Calculated properties

Formula & Symmetry & Theory & Remark & Alloy formation enthalpy from the I41/amd parent compounds BiVO$_{4}$ and InVO$_{4}$ [meV per atom] \\
\hline
tetragonal Bi1 In1 O8 V2 & I$\bar{4}$m2 & PET-MAD-S 1.6 (machine-learned potential) & doubtful: the cell and its end members may not have kept one structure & 27.06 \\